Computed values

Compound  Symmetry  Case  Functional  Remark  Result  experimental value
LiCaBi  Pnma  -  r2SCANh  -  volume per atom 25.9 Å³/atom  -
RbAuS3  C2/c  -  G0W0@r2SCAN (with r2SCAN's spin-orbit coupling added)  -  calculated direct bandgap E_g,dir (G0W0 with SOC) 3.49 eV; calculated ΔE_g (direct minus fundamental, SOC-corrected G0W0) 0.19 eV  -
Th2N2Te  I4/mmm  -  HSE06  -  calculated bandgap energy 2.34 eV  -
CsFeO2  I-42d, no. 122  gap: own, wavelength: 589, thickness: 500  r2SCAN+U with independent particles and r2SCAN+U's gap, at long wavelengths  -  static refractive index in the independent-particle approximation 1.99; static birefringence Δn (IPA) 0.032  -
Mn2Ni3Ge  R-3m, no. 166  -  r2SCAN  -  E_form -0.30 eV/atom  -
AgBr2  C2/m, no. 12  -  HSEsol  -  calculated direct band gap 1.34 eV; ρ 4.97 g/cc; decomposition energy (negative if stable) 53 meV/atom  -
V2Co5Si3  I4/m, no. 87  -  r2SCAN  -  magnetic moment 0.70 μB/atom  -
TiFeSi  Ima2, no. 46  ISPIN = 1  r2SCAN  -  bulk modulus K 205 GPa  -
Na4CoO4  P-421c, no. 114  -  r2SCANh  -  max. atomic moment 3.05 Bohr magnetons; saturation magnetic polarisation J_s 0.51 T; magnetic energy difference ΔE = E_other − E_FM (lowest-energy other order) 2 meV per magnetic atom  -
Ba2Mg3As2Te2  P2/m, no. 10  -  r2SCAN  -  ε_∞ (r2SCAN) 6.51  -
NaLiSe  Pnma, no. 62  -  r2SCAN  -  E_form -1.36 eV/atom  -
Sm2Mg3Os  P4/mmm  -  PBEsol  4f moments left out  magnetic moment 0.00 μB/atom  -
CaSnO3  Pnma, no. 62  -  HSE06  -  calculated bandgap energy 4.27 eV  band gap 4.4 eV (orthorhombic perovskite)
Li7P5  Cm, no. 8  -  LAK  -  volume per atom 16.2 Å³/atom  -
Ba5(BO3)3Cl  C2221  -  r2SCAN  -  calculated bandgap energy 4.29 eV  -
KCuSc2S4  Cmcm, no. 63  -  HSE06  -  calculated direct band gap 1.88 eV  -
Cs2Fe2O3Se  R32, no. 155  -  r2SCAN  -  ρ 4.59 g/cc; decomposition energy (negative if stable) 10 meV/atom; E_coh per atom 4.29 eV/atom  -
YRhPtSi  Cmcm, no. 63  -  r2SCAN  -  volume per atom 18.0 Å³/atom  -
KNO2  Cm, no. 8  -  r2SCANh  -  calculated direct band gap 4.09 eV; ρ 1.96 g/cc; decomposition energy (negative if stable) 22 meV/atom  density 1.915 g/cm³ (monoclinic)
Cu2GaAlSe4  I-4, no. 82  -  HSE06  -  calculated direct band gap 1.83 eV  -
KGdGeS4  P21, no. 4  -  r2SCAN  -  volume per atom 25.9 Å³/atom  -
NaCuTe  P4/nmm, no. 129  -  PBE  -  ρ 5.13 g/cc; decomposition energy (negative if stable) 29 meV/atom; E_coh per atom 2.82 eV/atom  -
LiFeI4  P-42c, no. 112  -  PBEsol, on the structure from r2SCAN+U  -  clamped-ion dielectric permittivity within GGA-PBEsol 5.03  -
KB2H7  C2, no. 5  -  DD-r2SCANH  -  excess of the smallest direct bandgap over the fundamental bandgap at the DD-r2SCANH level 0.00 eV  -